Simulation summary

compound, symmetry, functional, remark, result
D022 VNi3, I4/mmm, MACE-MPA-0 (machine-learned potential), -, enthalpy of formation -0.25 eV atom⁻¹
Pt7Ni, "Fm-3m, cubic", PBEsol+SOC, doubtful, magnetic moment 0.18 μB/atom